the loss of one O atom from adsorbed MoO₂Cl₂ to the Mo(110) surface, leaving MoOCl₂* and O*, at a hydrogen precoverage of 5.3 atoms per nm² (in-plane cell area 1.12 nm²) was studied in rev-vdW-DF2, where its TS Mo···O distance (bond cleavage) equals 3.15 Å, its imaginary frequency of the transition state (magnitude, rigid slab) equals 24 cm^-1, its transition-state net Bader charge of the adsorbate equals -2.29 e and its zero-point energy correction to the forward activation energy equals -0.01 eV.

An In atom (bonded to 6 O; 3.87 Å from the defect) (the lower in coupling of 2 such) at an O vacancy holding two H (charge 0; as two H on metals; the missing O was bonded to 2 In and 2 Zn; nearest metals Zn at 2.0 Å, In at 2.1 Å, In at 2.2 Å, Zn at 2.5 Å and Zn at 3.4 Å) in amorphous indium gallium zinc oxide with an atomic ratio of In:Ga:Zn = 2:1:1 was studied in r2SCAN meta-GGA (remark: such values missed their lab check, which had only other elements; a learned potential made the glass), where its ¹¹⁵In NMR quadrupolar coupling parameter C_Q equals -84 MHz and its asymmetry parameter η of the electric field gradient tensor equals 0.21.

The etch step (*O)2SiF2 + CHF3(g) → (*O)SiF3 + *OCHF2 (CHF3 breaking the Si-O back bond; once the site has reacted with 1 HF) on hydroxylated α-cristobalite SiO₂(101) (4.9 OH/nm², single silanols) (simulation cell of 1.63 nm²) was studied in r2SCAN+rVV10 (remark: this method missed its lab check on barriers), where its activation energy from the adsorbed state equals 2.30 eV, its barrier height relative to the separated reactants equals 2.01 eV, its ΔE‡_rev equals 2.10 eV and its largest energy rise from any state to a later one on the reaction profile (overall barrier) equals 2.30 eV.

Within r2SCAN meta-GGA, O vacancy with added Se near the amorphous Al₂O₃/amorphous InGaZnO₄ interface (d_int = 0.6 Å (in a-Al₂O₃, from interface #1)) (remark: one site in one model; a lower structure may be missing; the passivant doesn't stay bonded at the defect; includes a wider rearrangement of the stack; its depth differs with its charge; not checked against measurements) is found to have a binding energy of Se relative to a free Se atom (positive if bound), Fermi level at the VBM of amorphous InGaZnO₄ of 1.80 eV and an Eb(Se) at EF = midgap of a-InGaZnO₄ (vs. free Se atom, Eb > 0 means bound) of 0.29 eV.

O_C–Vac_C in 3C-silicon carbide (3C polytype, charge +1, spin 1/2, about Cs symmetry, nucleus: C with 4 Si at 1.87 to 2.02 Å, 3.42 Å from the atom with the most spin, mean of 2 alike) was studied in HSE06 hybrid DFT, where its isotropic HFCC for ¹³C equals 40.3 MHz, its dipolar part of the ¹³C hyperfine interaction, (A∥ − A_iso)/2 equals 4.80 MHz, its Voronoi spin population of the atom equals 0.051 electrons, its s-orbital spin population in the atom's PAW sphere equals 0.006 electrons and its local p-channel spin population (PAW-sphere projection) equals 0.027 electrons.

The Vac_Hf defect in zircon-type hafnium orthosilicate (charge -3, spin 1/2, about Cs symmetry, nucleus: Si with 4 O at 1.60 to 1.69 Å, 1.69 Å from the atom with the most spin) was studied in PBEsol on HSE06 geometries (remark: this charge is never the stable one; the isotropic part lacks core polarization), where its isotropic part of the ²⁹Si hyperfine tensor equals 26.0 MHz and its b(²⁹Si) (A∥ = a + 2b) equals -0.62 MHz.

Within LAK on r2SCAN geometries, an O atom (bonded to 4 In; 3.67 Å from the defect) at an O vacancy holding one H (charge -1; as H on metal; the missing O was bonded to 2 Ga and 1 Zn; nearest metals In at 2.0 Å, In at 2.1 Å, In at 2.4 Å, Ga at 2.8 Å and Ga at 3.5 Å) in a-InGaZnO₄ (remark: such values missed their lab check; a learned potential made the glass; it may ionize in a larger cell; metals trap two of the electrons, and in HSE06 such forms are almost never as stable as charge +1) is found to have an electric quadrupole coupling constant C_Q of the O-17 nucleus of -1.06 MHz.

An O atom (bonded to 2 Si at 1.60 to 1.64 Å with an angle of 152°; 3.3 Å from the defect's centre; 1.0 Å into the amorphous SiO2 from the Si/SiO2 interface at the channel's upper face) at a Si dangling bond (backed by three Si) (charge 0; spin moment 1 μB; 0.7 Å into the Si from the Si/SiO2 interface at the channel's upper face) in a stack of Al-doped HfO2/SiO2 on Si(001) was studied in PBEsol ΔSCF on HSE06 geometries (remark: atoms' shifts narrowly missed their lab check; one small model of the interface; the mean of any spin-split line), where its defect-induced shift in the O 1s binding energy of the same atom equals -0.05 eV.

C in place of one Si atom 0.4 Å below the Si-terminated TaSi2(10-12) surface (C relaxes off the site) was studied in rev-vdW-DF2, where its Δz of C from the topmost clean-surface atoms (positive outward) equals -0.69 Å, its C off-centering distance equals 1.82 Å, its nearest C–Si separation equals 1.94 Å, its nearest C–Ta separation equals 2.07 Å, its Bader charge on C equals -1.86 e and its maximum host-atom displacement Δr_max equals 0.25 Å.

Within r2SCAN on r2SCAN+rVV10 geometries, an S atom (bonded to H and C, and to Al of the surface) of intact adsorbed EtSH on a-Al₂O₃ with F coverage of 7.2 nm⁻² (coverage 0.90 × 10¹⁴ cm⁻²) (remark: one small patch, and a learned potential made the glass; the surface is metastable, as it has a lower form; a bond of the surface opens) is found to have a ground-state Bader charge of S of -0.18 e, a Bader atomic charge q(S) in the core-hole final state, hole charge counted of -0.14 e and a core-hole-induced increase in the adsorbate's Bader electron count (overestimates CT) of 0.14.

An O atom (bonded to C and Si, and to Ru of the surface; one of 2 alike) of intact adsorbed Si(OEt)4 on Ru(0001), with a quarter layer of O in hcp hollows (2×2) (coverage 0.99 per nm²) was studied in r2SCAN ΔSCF on r2SCAN+rVV10 geometries (remark: not checked against measurements), where its core-level O 1s binding-energy shift (relative to O bonded to C and Si in gaseous Si(OEt)4, after adding the adsorbate-free surface's work function) equals 0.09 eV, its initial-state part of the O 1s shift (relative to O bonded to C and Si in gaseous Si(OEt)4, after adding the adsorbate-free surface's work function) equals 2.25 eV and its final-state (screening) part of the O 1s shift (relative to O bonded to C and Si in gaseous Si(OEt)4, after adding the adsorbate-free surface's work function) equals -2.16 eV.

Within rev-vdW-DF2, CH3F adsorbed on Al/Co-terminated CoAl(110) (remark: this method missed its lab check) is found to have an E_ads (negative if bound) of -0.22 eV and a formation energy relative to CH₄(g), HF(g) and H₂(g) of 0.89 eV.

gaseous Ni(EtCp)(OH)⁻ (doublet, anion of: (ethylcyclopentadienyl)(hydroxo)nickel) was studied in ωB97X-D3(BJ), where its shortest center-to-ligand Ni-C distance equals 2.063 Å, its maximum Ni–C distance (central atom to ligand) equals 2.721 Å, its interatomic distance d(Ni-O) equals 1.849 Å and its EtCp-Ni-O angle equals 158 degrees.

A Zn atom (neighbours O at 1.95, 1.99, 2.01 and 2.06 Å; H at 1.86 Å; nearest metal Zn at 2.85 Å; 1.86 Å from the defect) at interstitial H (charge -1; as H on metal; nearest metals Zn at 1.9 Å, In at 2.0 Å, In at 2.2 Å, Zn at 3.2 Å and Ga at 3.3 Å) in amorphous indium gallium zinc oxide with an atomic ratio of In:Ga:Zn = 5:1:6 was studied in r2SCAN meta-GGA (remark: not checked against measurements; a learned potential made the glass; usually not the lowest form at this charge; without the cell's charged background, about 0.2 eV higher per unit of positive charge; with the core hole its sign may differ), where its initial-state Zn 1s core-level binding energy shift relative to the Zn average in the defect-free film equals 0.04 eV and its initial-state Zn 1s core-level shift (CLS) from the same atom's binding energy in the pristine structure equals -0.18 eV.

Within ωB97X-D3(BJ), the transition state of the gas-phase oxidative addition WCp2 + SiH4 → WH(SiH3)Cp2 (triplet path) is found to have an absolute frequency of the imaginary mode of 111 cm^-1, a Hirshfeld group charge Q of the atoms originating from the first reactant of 0.18 e and a spin density summed over the first reactant's atoms of 1.80.

an unsupported (110) thin film of I41/amd anatase TiO₂ with a thickness of 12 metal-atom layers (clean surface) was studied in HSE06 on r2SCAN+rVV10 geometries (remark: not checked against measurements; the k-mesh can miss a band edge), where its ionization energy averaged over both surfaces equals 8.00 eV, its depth of the conduction band minimum below the vacuum level, averaged over both faces equals 4.12 eV and its calculated band-gap energy (counting any surface states) equals 3.9 eV.

Co on Ga's site in zinc-blende GaP [F-43m] was studied in r2SCAN meta-GGA, where its Bader charge of the Co atom in charge state +2 equals 0.36 e, its Bader charge of the Co atom in charge state 0 equals 0.56 e, its Bader charge of the Co atom in charge state -1 equals 0.59 e and its Bader charge of the Co atom in charge state -2 equals 0.40 e.

a freestanding HfO₂ membrane with (010) faces and 6 cation layers, derived from the monoclinic P21/c polymorph (surface peroxide formed by adding 2 O to each face of the 26 Å² cell) was studied in PBEsol on r2SCAN+rVV10 geometries (remark: not checked against measurements), where its E_surf (mean of both faces, relative to the crystal and free O2 at 0 K) equals 1.4 J m⁻², its E_rel w.r.t. monoclinic P21/c bulk and O₂(g) at 0 K equals 380.5 meV per cation, its surface peroxide formation energy E_f per extra O atom (bare slab reference, O₂ reservoir, negative if favorable) equals -0.074 eV and its absolute vacuum-level difference between the two surfaces equals 0.01 eV.

The reaction Si2H6(g) → Si2H5* + H* (dissociative adsorption) at two neighbouring rebonded atoms at a step's foot (bare Si and bare Si) on clean Si(001)-(2×1) with rebonded SB steps (A = 4.73 nm² per surface cell) was studied in rev-vdW-DF2//r2SCAN+rVV10 (remark: r2SCAN+rVV10 missed its lab check on barriers; a structure isn't fully relaxed; its electronic state is in doubt; the steps were kept buckled, though a level form with spins is lower in some methods), where its backward reaction barrier equals 1.81 eV.

An O atom (bonded to 4 In; 3.93 Å from the defect) at an O vacancy holding one H (charge -1; as H on metal; the missing O was bonded to 3 In and 1 Zn; nearest metals In at 1.7 Å, In at 2.3 Å, In at 2.5 Å, In at 2.5 Å and Zn at 3.5 Å) in amorphous oxide of In and Zn in the atomic ratio 1:1 was studied in r2SCAN meta-GGA (remark: such values missed their lab check; a learned potential made the glass; it may ionize in a larger cell; metals trap two of the electrons, and in HSE06 such forms are almost never as stable as charge +1), where its electric quadrupole coupling constant C_Q of the O-17 nucleus equals -1.39 MHz and its asymmetry parameter η of the electric field gradient tensor equals 0.06.

The reaction Mo(MeCp)(CO)2(NO) → O* + C8H7MoNO2* (Mo(MeCp)(CO)2(NO) = dicarbonyl(methylcyclopentadienyl)(nitrosyl)molybdenum) at a full inhibitor layer of acetic acid (bound by AcOH → C2H3O2* + ½ H2; 5.6 per nm²) on TiN(100) (clean surface) (1.78 nm² surface unit cell, gas-phase pressure of 10 Pa) was studied in transition-state theory on r2SCAN+rVV10 (remark: not checked against measurements; from a constrained structure, not a true saddle; the top may be a constrained point on the way into the layer; with estimated vibrations), where its log10(ν / s⁻¹) of the reaction out of the adsorbed state at 250 °C equals 10.5 and its base-10 logarithm of the unimolecular rate constant from the adsorbed state in s⁻¹ at 250 °C equals -23.4.

Within PBE0-D3(BJ)/SMD//B3LYP-D4, the aqueous cleavage of the Sn-O bond of Sn(OH)3-OSn(OH)3 (a cluster model of SnO2) by F⁻ (6 further explicit waters, etchant at 1 mol/L, a path on which the metal first binds the new group) (remark: this method missed its lab check; includes the metal's uptake of water; the metal may hold too few waters; forms with a further bridge, which can be much lower, were left out) is found to have a Gibbs free energy of the reactant complex relative to the separated reactants at 25 °C of -98.0 kJ/mol, a Gibbs free energy difference ΔG at 25 °C of transition state 1 (Sn-F formation accompanied by H transfer) with respect to the sum of the isolated reactants of -59.8 kJ/mol, a Gibbs free energy of the first intermediate (bond intact, new non-water ligand on the metal) relative to the separated reactants at 25 °C of -120.0 kJ/mol, a ΔG‡(TS2, H transfer) measured from the separated reactants at 25 °C of -59.9 kJ/mol, a free energy of intermediate 2, with the bond unbroken and a new non-aqua ligand on the metal centre, relative to the isolated reactants at 25 °C of -64.1 kJ/mol and a ΔGPC relative to isolated reactants (T = 25 °C) of -83.1 kJ/mol.

the reaction CoH(PF3)3* → CoH(PF3)2* + PF3* on Co/Si-terminated CoSi(100) was studied in r2SCAN+rVV10//rev-vdW-DF2 (remark: the same calculation in rev-vdW-DF2 missed its lab check; the energy of spin polarization is rev-vdW-DF2's; the slab's lower magnetic state isn't used), where its activation energy from the adsorbed reactant equals 0.40 eV.

the electron-induced heterolytic cleavage N₂O → NO⁻ + N⁺ in the gas phase (parent molecule: nitrous oxide) was studied in PBE0-D3(BJ)//ωB97X-D3(BJ) (remark: not checked against measurements), where its 0 K thermochemical threshold energy equals 19.61 eV.